First-principles data

compound, symmetry, system, functional, remark, result
"loss of a C atom from CHCHCC* to the Al-terminated Al3Ti(110) surface, leaving CHCHC* + C*", -, -, RPBE//rev-vdW-DF2, not checked against measurements, reaction energy (each species adsorbed separately) 0.71 eV
"layered hexagonal (held flat) ZnO with Mg on 25% of the cation sites, with the dopants confined to every second basal plane", -, "stress-free, Zn36Mg12O48 cell", PBEsol, not checked against measurements, lattice constant a 3.442 Å; lattice constant c 4.374 Å
isolated neutral Ge–La atom pair, -, "lowest potential curve found, separated-atom asymptote set to zero", scalar-relativistic r2SCAN, not checked against measurements, interaction energy (0.3 Å apart) 10533.2 eV; interaction energy (0.35 Å apart) 7137.6 eV; interaction energy (0.4 Å apart) 4928.5 eV; interaction energy (0.45 Å apart) 3457.4 eV; interaction energy (0.5 Å apart) 2508.3 eV; interaction energy (0.6 Å apart) 1416.0 eV
gaseous SbHBr2, -, name: dibromohydridoantimony, binary-encounter-Bethe (BEB) theory on Hartree-Fock orbitals with an ωB97M-V threshold, not checked against measurements, total electron-impact ionization cross section at 70 eV 12.6 Å²; total electron-impact ionization cross section at 100 eV 11.6 Å²; total electron-impact ionization cross section at 200 eV 8.53 Å²; total electron-impact ionization cross section at 500 eV 4.71 Å²; total electron-impact ionization cross section at 1000 eV 2.78 Å²
single Mo adatom on Pd-substituted Cu(111) (Pd in 1/4 of the top layer), -, -, r2SCAN+rVV10 in VASP, not checked against measurements; the added element's arrangement is assumed, hopping diffusion barrier in the easiest direction 0.396 eV
HfGe2 (hafnium digermanide), #63, "r²SCAN geometry, c < a < b setting", PBEsol, -, ballistic conductance per area (across the (001) plane) 0.416 ×10¹⁵ S/m²; ballistic conductance per area (across the (100) plane) 0.392 ×10¹⁵ S/m²; ballistic conductance per area (across the (010) plane) 0.215 ×10¹⁵ S/m²; ballistic conductance per area (across the (110) plane) 0.385 ×10¹⁵ S/m²; ballistic conductance per area (across the (101) plane) 0.390 ×10¹⁵ S/m²; ballistic conductance per area (across the (011) plane) 0.408 ×10¹⁵ S/m²
planar-constrained hexagonal h-ZnO with 66.7% of the cations replaced by Mg, -, "on a wurtzite-phase (0001) template at 0% epitaxial strain, single quasirandom Mg32Zn16O48 supercell", r2SCAN, not checked against measurements, lattice constant a 3.263 Å; lattice constant c 4.515 Å
gas-phase ion-pair formation e⁻ + SiCl(OMe)3 → Si(OMe)3⁺ + Cl⁻ + e⁻, -, -, B2GP-PLYP-D3(BJ)//ωB97X-D3(BJ), not checked against measurements, thermochemical threshold energy at 0 K 7.58 eV
B-substituted wurtzite Al0.75Sc0.25N (4.17% cation-site substitution), -, "0 GPa, Al34Sc12B2N48 quasirandom supercell, single configuration, one polar domain", PBEsol, not checked against measurements, elastic constant C11 315 GPa; elastic constant C12 149 GPa; elastic constant C13 131 GPa; elastic constant C33 226 GPa; elastic constant C44 101 GPa
breakup of adsorbed Al(N(CH3)2)I into surface-bound AlI and N(CH3)2 fragments on the Al/Sc-terminated (111) face of Al3Sc, -, -, optB88-vdW//rev-vdW-DF2, this method puts whole depositions too far uphill, reaction energy (each species adsorbed separately) 0.41 eV
amorphous InGaZnO4 of low density (5.53 g/cm³), -, "In atom (neighbours O at 2.09, 2.12, 2.22 and 2.32 Å; H at 2.13 Å; nearest metal Zn at 3.00 Å; 2.13 Å from the defect) with the most spin in its sphere at an O vacancy holding one H (charge 0; as H on metal; the missing O was bonded to 1 In and 2 Ga; nearest metals Ga at 1.7 Å, In at 2.3 Å, Ga at 2.5 Å, Ga at 3.5 Å and Zn at 3.6 Å)", LAK on r2SCAN geometries, a learned potential made the glass; it may ionize in a larger cell; this form is never the stable one in HSE06, net s spin on the atom (in its PAW sphere) 0.115 electrons; net p spin on the atom (in its PAW sphere) 0.065 electrons; net d spin on the atom (in its PAW sphere) 0.004 electrons
gaseous B(vinyl)3, -, name: trivinylborane, PBE0-D3(BJ)//ωB97X-D3(BJ), not checked against measurements, vertical ionization energy 9.45 eV; adiabatic ionization energy 8.74 eV; vertical electron affinity 0.63 eV; adiabatic electron affinity 0.85 eV; anion vertical detachment energy 0.86 eV